Simulation summary

r²SCAN+rVV10 gives Ti substituting for As (3-fold site) in As2Se3 (C2/m) (1 in 12) an energy of substitution of -2.2 eV.

HSE06 gives Ge at the Pb position (site 1 of 3) in MgPb3Sn2S6 (#156) (1 in 9) (remark: doubtful: it includes the strain energy of another functional's geometry) an energy of substitution of 0.7 eV.

HSE06 gives In at the Zn position (site 2 of 3) in Y6Zn5Sn (#12) (1 in 10) an energy of substitution of -0.5 eV.

HSE06 gives Nb substituting for Cr in CrMnAl (I4mm) (1 in 9) an energy of substitution of -0.7 eV.

BEEF-vdW predicts that Te substituting for P in Ta4CoP (P4/mcc) (1 in 4) has an energy of substitution of 3.7 eV.

HSE06 predicts that Mo at the Nb position (site 2 of 2) in NbIr (#51) (1 in 12) (remark: doubtful: the cell isn't fully relaxed) has an energy of substitution of -0.2 eV.

PET-OMat-S (machine-learned potential) gives Pd at the Co position in CoSn2 (#140) (1 in 8) an energy of substitution of -0.8 eV.

r²SCAN+D3(BJ) gives I at the Te position in tetradymite (Bi2Te2S) (1 in 14) an energy of substitution of 0.1 eV.

rev-vdW-DF2 predicts that Ge at the C position (site 1 of 2) in Si6C (#160) (1 in 8) (remark: doubtful: it includes the strain energy of another functional's geometry) has an energy of substitution of -1.9 eV.

HSE06 gives Mo at the vanadium position in VW (#221) (1 in 16) an energy of substitution of -0.1 eV.

SevenNet-l3i5 (machine-learned potential) gives Nb substituting for Mo (15-fold site) in Mo3NiB3 (Cmcm) (1 in 18) an energy of substitution of -0.5 eV.

r²SCAN gives Ta at the W position in WCrCo2 (#123) (1 in 8) an energy of substitution of -0.4 eV.

optB88-vdW gives In at the Hg position (site 3 of 4) in Hg4Zn3Se2Te5 (#8) (1 in 12) (remark: doubtful: it includes the strain energy of another functional's geometry) an energy of substitution of -0.4 eV.

r²SCAN+D3(BJ) gives Se at the I position (1-fold site) in TeI4 (#2) (1 in 24) (remark: doubtful: it includes the strain energy of another functional's geometry) an energy of substitution of 1.8 eV.

GGA-PBEsol gives Sn at the Bi position in YAuBi2 (#123) (1 in 16) an energy of substitution of -0.2 eV.

r²SCAN+D4 gives Cl at the Se position (6-fold site) in Sb2SeTe2 (#2) (1 in 6) (remark: doubtful: it includes the strain energy of another functional's geometry) an energy of substitution of -0.2 eV.